Calculated properties

## wurtzite Al0.67Sc0.33N with Ga on 8.33% of the cation sites, (0001) film at +1% biaxial strain, one quasi-random Al28Sc16Ga4N48 cell, single domain
r2SCAN results
remark: the same calculation in r2SCAN+rVV10 missed its lab check
piezoelectric constant d33,f of a clamped film (along its normal): 14.26 pm/V

## epitaxial Pd strained to the in-plane lattice of Os(0001)
r2SCAN+rVV10 results
remark: this method missed its lab check on wetting
binding energy per atom of the first monolayer against free atoms (positive if bound): 5.00 eV
energy per atom to bury the first monolayer under the substrate's top layer: 1.27 eV

## free-standing ZrO2 slab (parent phase: tetragonal P42/nmc, orientation: (100), cation layers: 8), Miller indices referred to a 3.6 × 3.6 × 5.2 Å cell, 1 HCl adsorbed per 37 Å² surface cell on each side
one-shot HSE06 on r2SCAN+rVV10 orbitals and geometries results
remark: not checked against measurements; sensitive to the arrangement of H; the k-mesh can miss a band edge
ionisation energy (mean of both faces): 8.73 eV
electron affinity (mean of both faces): 3.11 eV
computed band gap (counting any surface states): 5.6 eV

## AlCl3* → AlCl2* + Cl* on Al-terminated θ-CuAl2(001) with 21.9 Cu/nm² preadsorbed, A = 1.46 nm²
r2SCAN+rVV10//rev-vdW-DF2 results
remark: the same calculation in rev-vdW-DF2 missed its lab check on clean surfaces' barriers; the layer has a lower arrangement that the search missed; the barrier may be too high, as the path starts above the reactants' lowest state; the saddle has no imaginary mode on a rigid slab; the surface itself rearranges; counts from the reactant's rearranged layer; the top may be too high, as its layer is in a higher form than the reactant's; the layer is metastable; the saddle is mainly another motion than the bond's breaking
energy of the transition state relative to the gas-phase reactant: -2.92 eV
energy of the transition state less that on the clean surface, both relative to the gas: -1.45 eV

## O interstitial in amorphous In-Ga-Zn-O (In:Ga:Zn = 1:4:1), at a site where it rests at charge 0 as a peroxide ion, with O bonded to Ga at 2.03 Å, Ga at 2.10 Å, and O bonded to Zn at 2.03 Å, In at 2.17 Å, In at 2.25 Å, Fermi level at the conduction band minimum, against ½O2
HISS results
remark: a learned potential made the glass; not checked against measurements, and a related check on crystals missed; one site in one model
formation energy (charge 0): 0.80 eV
formation energy (charge -2): -3.07 eV

## elementary step SiH3OC(CH3)(CHC(CH3)(O))* → SiH2OC(CH3)(CHC(CH3)(O))* + H* over the Ir(211) slab
harmonic transition-state theory on r2SCAN+rVV10//rev-vdW-DF2 results
remark: the same calculation in rev-vdW-DF2 missed its lab check on barriers; it probably has a faster way to split; the saddle is mainly another motion than the bond's breaking
log10 of the reaction probability per collision from the gas (300 °C): 0.0

## wurtzite GaN with Mg on 4.17% of the cation sites and O on 4.17% of the anion sites, stress-free, single Ga46Mg2N46O2 special quasirandom structure, lowest-barrier path found without constraints for polarization reversal in 48 formula units
r2SCAN+rVV10 results
remark: not checked against measurements
switching barrier: 113.8 meV per formula unit

## polar orthorhombic (Pca21) Hf0.5Zr0.5O2 with Sc on 6.25% of the cation sites and Ta on 6.25% of the cation sites, stress-free, one quasi-random Hf14Zr14Sc2Ta2O64 cell
HSE06 results
remark: not checked against measurements
computed band gap (counting any defect levels): 5.4 eV

## electron-impact cracking of MoF4Cl2 gas to MoF4Cl⁺ + Cl + 2e⁻
PBE0-D3(BJ)//ωB97X-D3(BJ) results
remark: not checked against measurements
thermochemical threshold energy at 0 K: 11.55 eV

## Mo(110) with one threefold-site O atom per two top-layer Mo atoms (2×1 periodicity), O atom (bonded to C, and to 2 Mo of the surface) of intact adsorbed RuCpEt(CO)2, areal coverage of 0.89 per square nanometer
r2SCAN+rVV10 results
bond length O-C: 1.29 Å
shortest bond length O-Mo (to the surface): 2.18 Å
longest bond length O-Mo (to the surface): 2.33 Å
height above the adsorbate-free surface's top heavy atom: 0.7 Å

## amorphous In-Zn-O with In:Zn = 1:1, O atom (bonded to 2 In and 2 Zn; to 3 In and 1 Zn without the defect; 2.13 Å from the defect) at an O vacancy (charge +2; the missing O was bonded to 2 In and 2 Zn; nearest metals Zn at 2.1 Å, In at 2.3 Å, In at 2.5 Å, Zn at 3.0 Å and Zn at 3.1 Å)
LAK on r2SCAN geometries results
remark: such values missed their lab check; a learned potential made the glass
quadrupole coupling C_Q of ¹⁷O: 1.99 MHz

## gas-phase dissociative ionization e⁻ + TeMe(CF3) → Te(CF3) + CH3⁺ + 2 e⁻
CCSD(T)//ωB97X-D3(BJ) results
remark: not checked against measurements
thermochemical threshold energy at 0 K: 12.13 eV

## free pair of neutral antimony and cesium atoms, lowest unrestricted SCF solution located
scalar-relativistic Hartree-Fock results
remark: unlike r2SCAN's
net number of unpaired spins (0.35 Å apart): 2
net number of unpaired spins (0.6 Å apart): 2

## decomposition of adsorbed Ir(CH2CHCH2)(CO)3 to adsorbed Ir(CH2CHCH2)(CO)2 and adsorbed CO on Al/Ir-terminated IrAl(110)
RPBE//rev-vdW-DF2 results
remark: this method puts whole depositions too far uphill
reaction energy (each species adsorbed separately): -1.22 eV

## one additional F atom incorporated in an amorphous Ta36Si14N50 matrix, in one cell, at the highest saddle of the easiest endless path, with nearby atoms Si 2.05, Ta 2.23, Ta 2.23, N 2.27, Ta 2.57 Å away
r2SCAN results
remark: a learned potential made the glass
imaginary vibrational frequency of F in the fixed host (lowest of three modes): 107 cm⁻¹
vibrational frequency of F in the fixed host (middle of three modes): 296 cm⁻¹
vibrational frequency of F in the fixed host (highest of three modes): 421 cm⁻¹

## ZnInGaO4 (R3m), Ti on In's site
r2SCAN with HSE06 band edges + a polaron self-interaction correction results
remark: less sure for a partly filled d or f shell; the host's gap may be too narrow; this method missed its lab check
transition level above valence band (+1/0): 2.82 eV
transition level below conduction band (+1/0): 0.20 eV

## amorphous phase of In-Ga-Zn-O with 3:1:1 cation stoichiometry, In atom (neighbours O at 2.02, 2.07, 2.18 and 2.42 Å; nearest metal In at 3.15 Å; 2.07 Å from the defect) with the most spin in its sphere at an O vacancy (charge +1; the missing O was bonded to 4 In; nearest metals In at 1.9 Å, In at 2.1 Å, In at 2.3 Å, In at 2.8 Å and Zn at 3.8 Å)
LAK on r2SCAN geometries results
remark: not checked against measurements; a learned potential made the glass; the structure isn't a minimum in HSE06; the isotropic part lacks core polarization; this form is never the stable one in HSE06
isotropic ¹¹⁵In hyperfine coupling: 2052 MHz
principal ¹¹⁵In hyperfine value (smallest in size): 1974 MHz
principal ¹¹⁵In hyperfine value (middle in size): 1978 MHz
principal ¹¹⁵In hyperfine value (largest in size): 2205 MHz

## the gas-phase protolysis BCl3 + CH3OH → BCl2OCH3 + HCl
CCSD(T)//ωB97X-D3(BJ) results
remark: the same calculation in ωB97M-V missed its lab check on activation energies
activation enthalpy at 298 K (from separated reactants, singlet path): 24.8 kJ/mol

## dissociative electron capture by gaseous IrOCl to give IrO⁻ and atomic chlorine
B2GP-PLYP-D3(BJ)//ωB97X-D3(BJ) results
remark: not checked against measurements
thermochemical threshold energy at 0 K: 2.24 eV

## 4H-SiC(0001) surface with each topmost Si atom terminated by one OH group, band of the Si-C stretch of CH3 bonded to Si (mixed with the rock of CH3 bonded to Si; 2 modes per cell) at the reacting site after the step O-H* + SiMe3(NMe2) → O-SiMe3* + HNMe2, simulation cell of 1.0 nm²
r2SCAN+rVV10 results
remark: an idealized termination; the product may have lower forms
mean length of the stretching bonds: 1.865 Å
Cartesian force constant between the bond's two atoms (along the bond): 14.9 eV/Å²
share of the named motion in the band: 46 %

## gas-phase reaction Hf(OEt)4 + NH3 → Hf(NH2)(OEt)3 + EtOH
r2SCAN-D4//PBE0-D3(BJ) results
remark: not checked against measurements
reaction enthalpy at 298 K: 73.8 kJ/mol

## Ru(0001) with adsorbed CH2CCHC
r2SCAN+rVV10//rev-vdW-DF2 results
remark: the same calculation in rev-vdW-DF2 missed its lab check
formation energy (against CH4(g) and H2(g)): 3.71 eV

## amorphous Ga2O3, O atom (bonded to 3 Ga; 3.18 Å from the defect) at interstitial H (charge -1; as H on metal; nearest metals Ga at 1.5 Å, Ga at 3.0 Å, Ga at 3.1 Å, Ga at 3.1 Å and Ga at 3.2 Å)
LAK on r2SCAN geometries results
remark: such values missed their lab check; a learned potential made the glass; usually not the lowest form at this charge
quadrupole coupling C_Q of ¹⁷O: 4.36 MHz

## amorphous phase of In-Ga-Zn-O with 1:1:2 cation stoichiometry, O atom (bonded to 1 Ga and 2 Zn; 2.86 Å from the defect) at an O vacancy holding one H (charge +1; as H on metal; the missing O was bonded to 1 In and 3 Zn; nearest metals Zn at 1.8 Å, In at 2.1 Å, Zn at 2.3 Å, Zn at 2.5 Å and Zn at 3.6 Å)
r2SCAN results
remark: not checked against measurements; a learned potential made the glass; without the cell's charged background, about 0.2 eV higher per unit of positive charge; with the core hole its sign may differ
initial-state O 1s binding-energy shift (relative to its element's mean in the defect-free film): -0.08 eV
initial-state O 1s binding-energy shift (relative to the same atom without the defect): 0.27 eV